Relaxed structures from a DFT study of atomic C adsorbed on Al/Co-terminated CoAl(110) precovered with 6.6 Al(CH3) per nm²

They can include metastable forms and reference structures, such as a clean host or a free molecule. Learned potentials proposed many of the starting structures, and made any amorphous part.

A slab (Al38C7Co32H18), relaxed in rev-vdW-DF2 with the first 32 atoms held:
95
Lattice="9.8332 0 0 -3.2777 9.2708 0 0 0 25" pbc="T T F"
Al 0 0 6
Co 2.458 0 6
Al 4.917 0 6
Co 7.375 0 6
Co -0.819 2.318 6
Al 1.639 2.318 6
Co 4.097 2.318 6
Al 6.555 2.318 6
Al -1.639 4.635 6
Co 0.819 4.635 6
Al 3.278 4.635 6
Co 5.736 4.635 6
Co -2.458 6.953 6
Al 0 6.953 6
Co 2.458 6.953 6
Al 4.917 6.953 6
Co 0.819 1.159 8.007
Al 3.278 1.159 8.007
Co 5.736 1.159 8.007
Al 8.194 1.159 8.007
Al 0 3.477 8.007
Co 2.458 3.477 8.007
Al 4.917 3.477 8.007
Co 7.375 3.477 8.007
Co -0.819 5.794 8.007
Al 1.639 5.794 8.007
Co 4.097 5.794 8.007
Al 6.555 5.794 8.007
Al -1.639 8.112 8.007
Co 0.819 8.112 8.007
Al 3.278 8.112 8.007
Co 5.736 8.112 8.007
Co 2.493 0.001 10.015
Co 7.393 0 10.025
Al 4.943 0.051 9.987
Al 1.638 2.319 9.993
Co 4.102 2.333 10.013
Al 6.556 2.318 10.031
Co 9.01 2.306 10.014
Co 0.785 4.634 10.02
Co 5.717 4.635 10.03
Al 8.168 4.584 9.988
Al 3.265 4.663 9.999
Co 7.376 6.92 10.035
Al 0.001 6.952 10.017
Co 2.457 6.984 10.037
Al 4.916 6.953 10.034
Al -3.264 9.243 9.996
Co 0.818 1.099 11.941
Co 2.464 3.536 11.943
Al 8.224 1.146 12.012
Al 4.903 3.478 12.027
Co -0.931 5.58 12.038
Al 1.617 5.801 12.019
Al 6.506 5.767 12.026
Al -1.613 8.1 12.003
Al 3.317 8.147 12.02
Co 0.929 8.326 12.038
Co 5.756 1.202 12.134
Al 3.206 1.27 12.076
Al 0.07 3.367 12.098
Co 7.359 3.43 12.135
Co 4.058 5.805 12.144
Co 5.774 8.1 12.141
C 0.001 6.952 12.555
Al 0.195 0.163 13.929
Al 3.131 4.437 13.93
Al 4.849 0.032 13.992
Al 6.624 2.267 14.021
Al -1.644 4.654 13.992
Al 4.875 6.985 14.01
C 0.535 0.375 15.859
C 2.96 4.091 15.864
C -1.367 5.177 15.87
H -1.071 6.237 15.911
H 0.276 8.232 15.909
C 1.144 8.909 15.872
H 1.388 1.057 16.001
C 6.793 2.135 15.999
H 2.584 3.068 16.02
C 4.74 7.1 15.982
H 6.746 1.092 16.345
H -0.55 4.587 16.319
H 2.235 4.784 16.325
H 4.793 8.142 16.33
H -2.498 8.689 16.347
H 4.176 0.544 16.448
H 9.504 0.805 16.391
H 7.733 2.572 16.366
H 3.908 4.199 16.413
H 3.804 6.661 16.355
H 1.982 8.409 16.384
H 5.966 2.676 16.489
H 7.577 5.04 16.503
H 5.573 6.557 16.462

A slab (Al38C7Co32H18), relaxed in rev-vdW-DF2 with the first 32 atoms held:
95
Lattice="9.8332 0 0 -3.2777 9.2708 0 0 0 25" pbc="T T F"
Al 0 0 6
Co 2.458 0 6
Al 4.917 0 6
Co 7.375 0 6
Co -0.819 2.318 6
Al 1.639 2.318 6
Co 4.097 2.318 6
Al 6.555 2.318 6
Al -1.639 4.635 6
Co 0.819 4.635 6
Al 3.278 4.635 6
Co 5.736 4.635 6
Co -2.458 6.953 6
Al 0 6.953 6
Co 2.458 6.953 6
Al 4.917 6.953 6
Co 0.819 1.159 8.007
Al 3.278 1.159 8.007
Co 5.736 1.159 8.007
Al 8.194 1.159 8.007
Al 0 3.477 8.007
Co 2.458 3.477 8.007
Al 4.917 3.477 8.007
Co 7.375 3.477 8.007
Co -0.819 5.794 8.007
Al 1.639 5.794 8.007
Co 4.097 5.794 8.007
Al 6.555 5.794 8.007
Al -1.639 8.112 8.007
Co 0.819 8.112 8.007
Al 3.278 8.112 8.007
Co 5.736 8.112 8.007
Co 2.493 0 10.017
Al 4.943 0.052 9.988
Al 1.639 2.319 9.992
Co 4.103 2.333 10.015
Al 6.555 2.318 10.031
Co 9.01 2.306 10.011
Co 0.785 4.634 10.017
Co 5.715 4.633 10.028
Al 8.168 4.584 9.986
Al 3.265 4.664 9.998
Co 7.377 6.922 10.034
Al 0.001 6.953 10.017
Co 2.459 6.987 10.039
Al 4.916 6.953 10.035
Al -3.264 9.243 9.996
Co 4.113 9.268 10.028
Co 0.816 1.1 11.94
Co 2.462 3.537 11.942
Al 8.219 1.149 12.003
Al 4.899 3.481 12.036
Co -0.929 5.58 12.035
Al 1.615 5.805 12.008
Al 6.514 5.762 12.009
Al -1.617 8.104 12.014
Al 3.324 8.143 12.041
Co 0.931 8.326 12.038
Co 5.755 1.203 12.135
Al 3.205 1.27 12.077
Al 0.07 3.367 12.093
Co 7.359 3.43 12.135
Co 4.06 5.804 12.144
Co 5.775 8.099 12.143
C 0 6.954 12.553
Al 0.154 0.196 13.928
Al 3.092 4.463 13.93
Al 4.848 0.032 13.991
Al 6.618 2.271 14.022
Al -1.631 4.649 13.991
Al 4.962 6.919 14.012
C 0.365 0.517 15.861
C 2.8 4.195 15.862
C -1.307 5.141 15.869
H -0.975 6.191 15.913
H 0.299 8.178 15.891
C 1.141 8.887 15.868
H 0.738 1.542 16.02
C 6.767 2.168 16.002
H 2 3.451 16.003
C 5.094 6.834 15.985
H -0.5 4.522 16.296
H 6.068 7.201 16.34
H -2.169 9.098 16.294
H 9.265 0.399 16.43
H 4.134 0.51 16.444
H 6.643 1.142 16.376
H 7.738 2.542 16.36
H 3.699 3.812 16.373
H 2.5 5.123 16.372
H 4.959 5.81 16.361
H 1.988 8.413 16.391
H 5.984 2.785 16.476
H 7.643 5.028 16.514
H 4.317 7.46 16.457

A slab (Al38C6Co32H18), relaxed in rev-vdW-DF2 with the first 32 atoms held:
94
Lattice="9.8332 0 0 -3.2777 9.2708 0 0 0 25" pbc="T T F"
Al 0 0 6
Co 2.458 0 6
Al 4.917 0 6
Co 7.375 0 6
Co -0.819 2.318 6
Al 1.639 2.318 6
Co 4.097 2.318 6
Al 6.555 2.318 6
Al -1.639 4.635 6
Co 0.819 4.635 6
Al 3.278 4.635 6
Co 5.736 4.635 6
Co -2.458 6.953 6
Al 0 6.953 6
Co 2.458 6.953 6
Al 4.917 6.953 6
Co 0.819 1.159 8.007
Al 3.278 1.159 8.007
Co 5.736 1.159 8.007
Al 8.194 1.159 8.007
Al 0 3.477 8.007
Co 2.458 3.477 8.007
Al 4.917 3.477 8.007
Co 7.375 3.477 8.007
Co -0.819 5.794 8.007
Al 1.639 5.794 8.007
Co 4.097 5.794 8.007
Al 6.555 5.794 8.007
Al -1.639 8.112 8.007
Co 0.819 8.112 8.007
Al 3.278 8.112 8.007
Co 5.736 8.112 8.007
Co 2.458 0 9.995
Al 4.916 0.018 10.008
Co 7.375 0 10.028
Al 1.638 2.319 9.993
Co 4.108 2.318 10.013
Al 6.556 2.318 10.038
Co 9.004 2.32 10.014
Co 0.819 4.636 9.999
Co 5.736 4.636 10.033
Al 8.194 4.617 10.009
Al 3.277 4.654 10.009
Al 0.001 6.952 9.993
Co 2.468 6.95 10.014
Al 4.916 6.953 10.038
Co 7.363 6.953 10.013
Al 6.556 9.253 10.008
Co 0.805 1.115 11.942
Co 2.475 3.521 11.941
Co -0.836 5.75 11.941
Co 0.833 8.156 11.942
Al 8.209 1.158 12.013
Al 4.915 3.47 12.024
Al 6.557 5.801 12.024
Al 3.263 8.113 12.013
Al 3.201 1.209 12.067
Co 5.718 1.155 12.134
Al 0.075 3.43 12.084
Co 7.396 3.481 12.136
Al 1.563 5.841 12.085
Co 4.076 5.79 12.136
Al -1.562 8.062 12.068
Co 5.754 8.116 12.134
Al 0.19 0.166 13.928
Al 3.131 4.434 13.928
Al -1.492 4.837 13.928
Al 1.448 9.105 13.928
Al 6.604 2.283 14.001
Al 4.866 6.989 14
C 0.513 0.373 15.86
C 2.947 4.093 15.861
C -1.305 5.176 15.861
C 1.118 8.899 15.859
H 1.369 1.05 16.012
C 6.75 2.169 15.97
H 2.587 3.063 16.015
H -0.934 6.202 16.015
C 4.713 7.106 15.969
H 0.258 8.228 16.008
H 4.167 0.589 16.348
H 6.696 1.127 16.319
H 7.692 2.604 16.335
H -0.569 4.487 16.309
H 2.204 4.774 16.309
H 3.769 6.673 16.33
H 4.768 8.148 16.317
H -2.532 8.685 16.349
H 9.479 0.81 16.381
H 3.887 4.218 16.419
H 7.587 5.061 16.419
H 1.981 8.458 16.383
H 5.924 2.716 16.454
H 5.536 6.556 16.458
